First-principles data

near-interface regular In–O bond, a-Al2O3 on a-InGaZnO4, 2.0 Å into the amorphous InGaZnO4 from interface 1, total charge 0, reaction: In-O + H2O → In-OH + H-O / HISS + transition-state theory with a kT/h prefactor (remark: one path at one site in one model; the bonds that change differ from those named; not checked against measurements) / log10 of the zero-point-corrected forward rate per second (at 125 °C) 9.4 / log10 of the zero-point-corrected forward rate per second (at 400 °C) 11.1 / log10 of the zero-point-corrected reverse rate per second (at 125 °C) 6.9 / log10 of the zero-point-corrected reverse rate per second (at 400 °C) 9.6
near-interface regular Zn–O bond, a-HfO2 on a-InGaZn4O7, 0.2 Å into the amorphous HfO2 from interface 1, total charge 0, reaction: among the atoms of Zn-O + H2O, a step that breaks O-Hf and O-H and forms Ga-O, Zn-O, Zn-O, O-Hf and O-H / RPBE + transition-state theory with a kT/h prefactor (remark: one path at one site in one model; a more direct path may be much lower; not checked against measurements) / log10 of the zero-point-corrected forward rate per second (at 125 °C) 6.4 / log10 of the zero-point-corrected forward rate per second (at 400 °C) 9.3
N dangling bond bonded to two Si, close to the interface of Si3N4 on polar GaN faces, 3.3 Å into the amorphous Si3N4 from interface 2, the N face, (000-1), of GaN against Si3N4, total charge 0, reaction: N• + H2 → N-H + H / HSE06 + transition-state theory with a kT/h prefactor (remark: one path at one site in one model; the released atom ends up bonded, not free; more than one step, with one saddle converged; not checked against measurements) / log10 of the zero-point-corrected forward rate per second (at 125 °C) 9.1 / log10 of the zero-point-corrected forward rate per second (at 400 °C) 10.9
O_3≡Si• defect near the interface of SiO2 on the polar faces of 4H-SiC, 4.6 Å into the amorphous SiO2 from interface 1, the Si face, (0001), of 4H-SiC against SiO2, total charge 0, reaction: Si-H + HF → Si-F + H2 / RPBE + transition-state theory with a kT/h prefactor (remark: one path at one site in one model; not checked against measurements) / log10 of the zero-point-corrected forward rate per second (at 125 °C) -5.3 / log10 of the zero-point-corrected forward rate per second (at 400 °C) 2.4 / log10 of the zero-point-corrected reverse rate per second (at 125 °C) -19.1 / log10 of the zero-point-corrected reverse rate per second (at 400 °C) -5.8
near-interface V_O, monoclinic HfO2(001) on amorphous SiO2, 6.0 Å into the amorphous SiO2 from interface 1, total charge 0, reaction: Si-Si + H2O → Si-OH + H-Si / HSE06 + transition-state theory with a kT/h prefactor (remark: one path at one site in one model; may include a change elsewhere in the stack; not checked against measurements) / log10 of the zero-point-corrected forward rate per second (at 125 °C) -9.1 / log10 of the zero-point-corrected forward rate per second (at 400 °C) 0.1 / log10 of the zero-point-corrected reverse rate per second (at 125 °C) -16.7 / log10 of the zero-point-corrected reverse rate per second (at 400 °C) -4.3
O vacancy near the interface between amorphous HfO2 and monolayer MoS2, HfO2 on top, 3.1 Å into the amorphous HfO2 from interface 1, total charge +1, reaction: H in the O vacancy → the vacancy + H on a nearby anion / r2SCAN+rVV10 + transition-state theory with a kT/h prefactor (remark: one path at one site in one model; not checked against measurements) / log10 of the zero-point-corrected forward rate per second (at 125 °C) -17.7 / log10 of the zero-point-corrected forward rate per second (at 400 °C) -4.9
a Si dangling bond (backed by three N) near the interface of Si3N4 on the polar faces of Al0.25Ga0.75N, 5.1 Å into the amorphous Si3N4 from interface 2, the N face, (000-1), of Al0.25Ga0.75N against Si3N4, total charge 0, reaction: Si• + H2 → Si-H + H / HSE06 + transition-state theory with a kT/h prefactor (remark: one path at one site in one model; not checked against measurements) / log10 of the zero-point-corrected forward rate per second (at 125 °C) 8.9 / log10 of the zero-point-corrected forward rate per second (at 400 °C) 10.8
regular Si-O bond near the interface of Al2O3 on Si(001), 0.0 Å into the Si from interface 1, the upper (001) face of Si against Al2O3, total charge 0, reaction: Si-O + H2 → Si-H + H-O / RPBE + transition-state theory with a kT/h prefactor (remark: one path at one site in one model; not checked against measurements) / log10 of the zero-point-corrected forward rate per second (at 125 °C) -16.5 / log10 of the zero-point-corrected forward rate per second (at 400 °C) -4.3 / log10 of the zero-point-corrected reverse rate per second (at 125 °C) 8.9 / log10 of the zero-point-corrected reverse rate per second (at 400 °C) 10.8
Si(001)/Si4O5N2 system, Si dangling bond (backed by three Si, a centre of the Pb family) near the interface, 0.9 Å into the Si from interface 1, total charge 0, reaction: Si-H + H′2 → Si-H′ + HH′ / RPBE + transition-state theory with a kT/h prefactor (remark: one path at one site in one model; the same calculation in HSE06 missed its lab check) / log10 of the zero-point-corrected forward rate per second (at 125 °C) -8.9 / log10 of the zero-point-corrected forward rate per second (at 400 °C) 0.3 / log10 of the zero-point-corrected reverse rate per second (at 125 °C) -8.7 / log10 of the zero-point-corrected reverse rate per second (at 400 °C) 0.3
regular O site near the interface between amorphous In3GaZn2O8 and amorphous HfO2 on top of it, 4.0 Å into the amorphous In3GaZn2O8 from interface 1, total charge +1, reaction: O-H → H on another O, sought towards the channel's middle / r2SCAN + transition-state theory with a kT/h prefactor (remark: one path at one site in one model; not checked against measurements) / log10 of the zero-point-corrected forward rate per second (at 125 °C) 11.0 / log10 of the zero-point-corrected forward rate per second (at 400 °C) 12.0
a regular Si-O bond near the interface of amorphous SiO2 on amorphous InGaZnO4 (model 2), 0.8 Å into the amorphous SiO2 from interface 2, total charge 0, reaction: Si-O + H2 → Si-H + H-O / HISS + transition-state theory with a kT/h prefactor (remark: one path at one site in one model; an end point may not be fully relaxed; more than one step, with one saddle converged; the path dips below its start; not checked against measurements) / log10 of the zero-point-corrected forward rate per second (at 125 °C) -11.9 / log10 of the zero-point-corrected forward rate per second (at 400 °C) -1.5
oxygen vacancy (V_O) close to the interface between amorphous Al2O3 and amorphous InGaZn4O7, 6.7 Å into the amorphous InGaZn4O7 from interface 2, total charge +1, reaction: H in the O vacancy → the vacancy + H on a nearby anion / HSE06 + transition-state theory with a kT/h prefactor (remark: one path at one site in one model; not checked against measurements) / log10 of the zero-point-corrected forward rate per second (at 125 °C) -4.5 / log10 of the zero-point-corrected forward rate per second (at 400 °C) 2.8
V_O close to the interface in SiO2/Si(001) model 2, 5.0 Å into the amorphous SiO2 from interface 1, total charge +1, reaction: Si-H-Si → Si-Si + H on a nearby anion / HISS + transition-state theory with a kT/h prefactor (remark: one path at one site in one model; not checked against measurements) / log10 of the zero-point-corrected forward rate per second (at 125 °C) -20.2 / log10 of the zero-point-corrected forward rate per second (at 400 °C) -6.4
regular O site near the interface between amorphous In3GaZn2O8 and amorphous Al2O3 on top of it, 3.2 Å into the amorphous Al2O3 from interface 1, total charge +1, reaction: O-H → H on another O, sought towards the channel's middle / HISS + transition-state theory with a kT/h prefactor (remark: one path at one site in one model; an end point may not be fully relaxed; not checked against measurements) / log10 of the zero-point-corrected forward rate per second (at 125 °C) 8.3 / log10 of the zero-point-corrected forward rate per second (at 400 °C) 10.4
near-interface regular Ga–O bond, a-Al2O3 on a-InGa3Zn2O8, 1.3 Å into the amorphous Al2O3 from interface 1, total charge 0, reaction: among the atoms of Ga-O + H2, a step that breaks H-H and forms O-H and Al-H / RPBE + transition-state theory with a kT/h prefactor (remark: one path at one site in one model; a more direct path may be much lower; a higher saddle may be missing; not checked against measurements) / log10 of the zero-point-corrected forward rate per second (at 125 °C) -5.0 / log10 of the zero-point-corrected forward rate per second (at 400 °C) 2.6 / log10 of the zero-point-corrected reverse rate per second (at 125 °C) 5.8 / log10 of the zero-point-corrected reverse rate per second (at 400 °C) 8.9
undercoordinated Si atom with three Si neighbours near the interface of a HfO2/SiO2 stack on Si(001), 0.4 Å into the Si from interface 1, the upper (001) face of Si against SiO2, total charge +1, reaction: Si-H + H in a bond of the channel → bare Si + H2 / HISS + transition-state theory with a kT/h prefactor (remark: one path at one site in one model; the same calculation in HSE06 missed its lab check) / log10 of the zero-point-corrected forward rate per second (at 125 °C) 1.0 / log10 of the zero-point-corrected forward rate per second (at 400 °C) 6.1 / log10 of the zero-point-corrected reverse rate per second (at 125 °C) 6.5 / log10 of the zero-point-corrected reverse rate per second (at 400 °C) 9.3
trivalent silicon defect (neighbors: 2 Ge + 1 O) near the interface of Si-lattice-matched strained Si0.75Ge0.25(001) with a HfO2-on-SiO2 dielectric, 0.4 Å into the Si0.75Ge0.25 from interface 4, the lower (001) face of Si0.75Ge0.25 against SiO2, total charge 0, reaction: Si• + H2 → Si-H + H / r2SCAN+rVV10 + transition-state theory with a kT/h prefactor (remark: one path at one site in one model; the released atom ends up bonded, not free; the same calculation in HSE06 missed its lab check) / log10 of the zero-point-corrected forward rate per second (at 125 °C) 2.3 / log10 of the zero-point-corrected forward rate per second (at 400 °C) 6.9
SiO2/Si0.75Ge0.25(001) strained to Si, Si dangling bond (backed by two Si and one Ge, a model of the Pb1 centre) near the interface, 1.0 Å into the Si0.75Ge0.25 from interface 1, total charge 0, reaction: Si• + H2 → Si-H + H / LC-ωPBE + transition-state theory with a kT/h prefactor (remark: one path at one site in one model; the same calculation in HSE06 missed its lab check) / log10 of the zero-point-corrected forward rate per second (at 125 °C) -0.5 / log10 of the zero-point-corrected forward rate per second (at 400 °C) 5.2 / log10 of the zero-point-corrected reverse rate per second (at 125 °C) 10.3 / log10 of the zero-point-corrected reverse rate per second (at 400 °C) 11.6
vacant O site near the interface of amorphous Al2O3 on bixbyite-phase In2O3(001), 1.2 Å into the amorphous Al2O3 from interface 1, total charge +2, reaction: H in the O vacancy + H on a nearby anion → the vacancy + H2 / HSE06 + transition-state theory with a kT/h prefactor (remark: one path at one site in one model; the reactants have a lower arrangement; not checked against measurements) / log10 of the zero-point-corrected forward rate per second (at 125 °C) 5.2 / log10 of the zero-point-corrected forward rate per second (at 400 °C) 8.6
unsaturated As bond with As, Ga and In back-bonds, one each, near the interface of Al2O3 on As-terminated In0.5Ga0.5As(001), 1.3 Å into the In0.5Ga0.5As from interface 1, the upper As-terminated (001) face of In0.5Ga0.5As against Al2O3, total charge 0, reaction: As• + H2 → As-H + H / r2SCAN+rVV10 + transition-state theory with a kT/h prefactor (remark: one path at one site in one model; the released atom ends up bonded, not free; the reactants have a lower arrangement; not checked against measurements) / log10 of the zero-point-corrected forward rate per second (at 125 °C) 2.6 / log10 of the zero-point-corrected forward rate per second (at 400 °C) 7.0
N dangling bond bonded to two Si, close to the interface of Si3N4 on (001) Si, 3.3 Å into the amorphous Si3N4 from interface 1, total charge 0, reaction: N-H + H′2 → N-H′ + HH′ / r2SCAN+rVV10 + transition-state theory with a kT/h prefactor (remark: one path at one site in one model; not checked against measurements) / log10 of the zero-point-corrected forward rate per second (at 125 °C) -22.0 / log10 of the zero-point-corrected forward rate per second (at 400 °C) -7.5 / log10 of the zero-point-corrected reverse rate per second (at 125 °C) -26.2 / log10 of the zero-point-corrected reverse rate per second (at 400 °C) -10.0
germanium dangling bond with two Si back-bonds and one Ge back-bond near the SiO2/Si0.25Ge0.75(001) interface, Si0.25Ge0.75 relaxed, 0.9 Å into the Si0.25Ge0.75 from interface 1, total charge 0, reaction: Ge• + H2 → Ge-H + H / HISS + transition-state theory with a kT/h prefactor (remark: one path at one site in one model; the released atom ends up bonded, not free; the same calculation in HSE06 missed its lab check) / log10 of the zero-point-corrected forward rate per second (at 125 °C) 2.8 / log10 of the zero-point-corrected forward rate per second (at 400 °C) 7.2
O dangling bond (backed by one Ge) near the interface of GeO2 on Ge(001), 5.0 Å into the amorphous GeO2 from interface 2, total charge 0, reaction: O-H + H′2 → O-H′ + HH′ / r2SCAN+rVV10 + transition-state theory with a kT/h prefactor (remark: one path at one site in one model; not checked against measurements) / log10 of the zero-point-corrected forward rate per second (at 125 °C) -21.9 / log10 of the zero-point-corrected forward rate per second (at 400 °C) -7.4 / log10 of the zero-point-corrected reverse rate per second (at 125 °C) -21.8 / log10 of the zero-point-corrected reverse rate per second (at 400 °C) -7.4
regular Al-O bond near the interface of Al2O3 on GaN(0001), 1.6 Å into the amorphous Al2O3 from interface 1, the Ga face, (0001), of GaN against Al2O3, total charge 0, reaction: Al-O + H2O → Al-OH + H-O / RPBE + transition-state theory with a kT/h prefactor (remark: one path at one site in one model; the bonds that change differ from those named; a higher saddle may be missing; more than one step, with one saddle converged; not checked against measurements) / log10 of the zero-point-corrected forward rate per second (at 125 °C) -2.1 / log10 of the zero-point-corrected forward rate per second (at 400 °C) 4.3 / log10 of the zero-point-corrected reverse rate per second (at 125 °C) 5.1 / log10 of the zero-point-corrected reverse rate per second (at 400 °C) 8.5
near-interface regular Al–O bond, a-HfO2 on a-Al2O3, 0.3 Å into the amorphous Al2O3 from interface 2, total charge 0, reaction: Al-O + H2O → Al-OH + H-O / RPBE + transition-state theory with a kT/h prefactor (remark: one path at one site in one model; not checked against measurements) / log10 of the zero-point-corrected forward rate per second (at 125 °C) 1.4 / log10 of the zero-point-corrected forward rate per second (at 400 °C) 6.3
a Si dangling bond (backed by two N and one O) near the interface of Si2N2O on Si(001), 3.4 Å into the amorphous Si2N2O from interface 2, total charge 0, reaction: Si-F + H2O → Si-OH + HF / r2SCAN+rVV10 + transition-state theory with a kT/h prefactor (remark: one path at one site in one model; not checked against measurements) / log10 of the zero-point-corrected forward rate per second (at 125 °C) -4.5 / log10 of the zero-point-corrected forward rate per second (at 400 °C) 2.9
regular Si-O bond near the interface of SiO2 on the polar faces of GaN, 1.3 Å into the amorphous SiO2 from interface 1, the Ga face, (0001), of GaN against SiO2, total charge 0, reaction: Si-O + H2O → Si-OH + H-O / r2SCAN + transition-state theory with a kT/h prefactor (remark: one path at one site in one model; an end point may not be fully relaxed; more than one step, with one saddle converged; not checked against measurements) / log10 of the zero-point-corrected forward rate per second (at 125 °C) -15.8 / log10 of the zero-point-corrected forward rate per second (at 400 °C) -3.8
As dangling bond (backed by two Ga and one As) near the interface of Al2O3 on As-terminated GaAs(001), 1.2 Å into the GaAs from interface 1, the upper As-terminated (001) face of GaAs against Al2O3, total charge +1, reaction: As-H + H in a bond of the channel → bare As + H2 / HISS + transition-state theory with a kT/h prefactor (remark: one path at one site in one model; a route with other bond changes is lower; the bonds that change differ from those named; an end point may not be fully relaxed; not checked against measurements) / log10 of the zero-point-corrected forward rate per second (at 125 °C) -16.7 / log10 of the zero-point-corrected forward rate per second (at 400 °C) -4.4 / log10 of the zero-point-corrected reverse rate per second (at 125 °C) 5.4 / log10 of the zero-point-corrected reverse rate per second (at 400 °C) 8.7
oxygen vacancy (V_O) close to the interface between amorphous HfO2 and amorphous In2O3, 0.3 Å into the amorphous In2O3 from interface 2, total charge +1, reaction: H in the O vacancy → the vacancy + H on a nearby anion / HISS + transition-state theory with a kT/h prefactor (remark: one path at one site in one model; not checked against measurements) / log10 of the zero-point-corrected forward rate per second (at 125 °C) -9.1 / log10 of the zero-point-corrected forward rate per second (at 400 °C) 0.1
V_O near the a-SiO2/β-Ga2O3(-201) interface, 1.0 Å into the β-Ga2O3 from interface 1, total charge +1, reaction: H in the O vacancy → the vacancy + H on a nearby anion / HISS + transition-state theory with a kT/h prefactor (remark: one path at one site in one model; not checked against measurements) / log10 of the zero-point-corrected forward rate per second (at 125 °C) -15.1 / log10 of the zero-point-corrected forward rate per second (at 400 °C) -3.4 / log10 of the zero-point-corrected reverse rate per second (at 125 °C) 9.1 / log10 of the zero-point-corrected reverse rate per second (at 400 °C) 10.9